DFT results

compound, symmetry, method, remark, result, experimental value
Zr2Ir, Fd-3m, r2SCAN, -, shear modulus 36 GPa; E-modulus 101 GPa, -
β-silicon nitride, "P6₃/m, hexagonal", G0W0 with the Bethe-Salpeter equation (from r2SCAN), "estimated for the indirect exciton, with the direct one at 6.52 eV", calculated optical bandgap at the G0W0/BSE level 6.29 eV, Si3N4 (amorphous): band gap = 5.0 eV (stoichiometric)
monoclinic Pb₇Ti₈SiO₂₄, "Cm, monoclinic", r2SCAN, -, magnetic moment per atom 0.00 μ_B/atom, -
monoclinic Mg₃SeS₂, "Cc, monoclinic", DD-r2SCANH with spin-orbit coupling, -, calculated band gap 5.16 eV, -